At the DFT (PBE) level, LaBSe3 in Pna21 shows a mass per unit volume of 5.24 g cm⁻³, an energy relative to competing phases of 35 meV per atom and an atomisation energy per atom of 4.74 eV/atom.
According to r2SCAN+rVV10, HgRuBr2F4 in C2/m has a mean atomic volume of 17.6 Å³ per atom.
According to r2SCAN meta-GGA, YNi2Ga2 in I4/mmm has a highest magnetic moment on any atom of 0.35 μB, a magnetization of 0.00 T, a Fermi-level spin polarization magnitude of 0.0 % and an energetic preference for ferromagnetism over the lowest-lying alternative ordering of -3 meV per magnetic atom.
According to HSE06 hybrid DFT, monoclinic LuOF has a theoretical band gap of 6.44 eV.
According to r2SCAN+U+rVV10, CrAsO4 in I41md has a mass per unit volume of 5.55 g cm⁻³ and an energy relative to competing phases of -47 meV per atom.
According to r2SCAN+rVV10, Ti3TaS2 in P4mm has an E_f of -1.03 eV/atom.
At the DFT (PBEsol) level, Pd2InGa in P63/mmc shows an E_f of -0.60 eV/atom.
According to r2SCAN meta-GGA, NaRa2IO6 in P63/mmc (remark: the crystal is unstable) has an energy cost of O2 loss of 2.29 eV per molecule.
At the r2SCAN meta-GGA level, CoTcO3 in R3 shows a mass per unit volume of 6.41 g cm⁻³, an energy relative to competing phases of 73 meV per atom and an atomisation energy per atom of 5.31 eV/atom.
At the r2SCAN meta-GGA level, CaAgPb in P63/mmc shows a mass per unit volume of 7.70 g cm⁻³, an energy relative to competing phases of 41 meV per atom, an atomisation energy per atom of 3.02 eV/atom and a D(E_F) of 0.35 per eV per atom.
According to r2SCAN+rVV10, CaLa2Si2 in P4/mbm has an energy relative to competing phases of -55 meV per atom and a D(E_F) of 0.35 per eV per atom.
According to r2SCAN meta-GGA, Y6NiTl2 in Immm has a magnetic moment per atom of 0.00 μB/atom.
According to r2SCAN meta-GGA, SrMnH3 in P4/mmm has a mass per unit volume of 4.20 g cm⁻³, an energy relative to competing phases of 139 meV per atom, an atomisation energy per atom of 2.70 eV/atom and a D(E_F) of 0.43 per eV per atom.
At the r2SCAN meta-GGA level, MgRhF6 in R-3 shows a highest magnetic moment on any atom of 0.58 μB, a magnetization of 0.12 T and an energetic preference for ferromagnetism over the lowest-lying alternative ordering of 0.0 meV per magnetic atom.
According to r2SCAN meta-GGA, NiMnSe2 in Pna21 has an E_f of -0.56 eV/atom.
At the HSE06 hybrid DFT level, Sr2TeI2 in P-3m1 shows a theoretical band gap of 3.51 eV.
At the r2SCAN+rVV10 level, BaGeTeO6 in P-6c2 shows a mass per unit volume of 5.52 g cm⁻³, an energy relative to competing phases of -55 meV per atom and an atomisation energy per atom of 4.90 eV/atom.
According to DFT (PBE), VIr3 in I4/mmm has an E_f of -0.41 eV/atom.
According to r2SCAN meta-GGA, CaPu2O6 in C2/c has a magnetic moment per atom of 0.67 μB/atom.
At the r2SCAN+rVV10 level, Cs2Tl4Se3 in P-1 shows an E_f of -0.75 eV/atom.
At the r2SCAN+D4 level, BiTeBr in P3m1 shows a mean atomic volume of 35.6 Å³ per atom.
At the r2SCAN+rVV10 level, Pb2InTaO6 in Fm-3m shows a mean atomic volume of 13.7 Å³ per atom.
At the DFT (PBE) level, Cs4Rb3GdO5 in R3 shows an E_f of -1.40 eV/atom.
At the r2SCAN meta-GGA level, Na3Fe2S4 in I222 shows a magnetic moment per atom of 0.00 μB/atom.